Simulation summary

compound, space group, system, theory, relative contribution of atomic layer 1 from the top (aluminum and platinum) to the ballistic conductance [%], relative contribution of atomic layer 2 from the top (aluminum and platinum) to the ballistic conductance [%], relative contribution of atomic layer 3 from the top (aluminum and platinum) to the ballistic conductance [%], relative contribution of atomic layer 4 from the top (aluminum and platinum) to the ballistic conductance [%], relative contribution of atomic layer 5 from the top (aluminum and platinum) to the ballistic conductance [%], relative contribution of atomic layer 6 from the top (aluminum and platinum) to the ballistic conductance [%]
PtAl, P213, "free-standing 4.88 nm thick (100) film, 40 atomic layers, both faces Al/Pt-terminated and cut 0.92 Å above the next Al/Pt layer, 300 K, current along the more conductive in-plane <100> axis, by projection on atomic spheres", r²SCAN, 4.3, 4.3, 2.3, 2.8, 1.9, 2.0